First-principles data

Task: estimate the r²SCAN+rVV10 result for an M-phase (P21/c) HfO2 (100) film with 6 layers of metal ions and vacuum on both sides (under -3% biaxial strain, clean surfaces) (remark: not checked against measurements).
Answer: in-plane σ_bulk parallel to the 5.03 Å cell edge at the same strain (σ > 0 in tension) -15.30 GPa, yy component of the bulk stress tensor at equal strain (x along the 5.03 Å cell vector, z along the film normal, positive for tension) -9.04 GPa, magnitude of the in-plane shear component of the bulk stress tensor at the same strain (x along the 5.03 Å cell vector) 0.01 GPa, surface stress component parallel to the 5.03 Å lattice vector (positive = tensile) 2.49 N/m, surface stress component perpendicular to the 5.03 Å axis (positive in tension) -0.78 N/m and magnitude of the surface shear stress along the 5.03 Å cell edge 0.01 N/m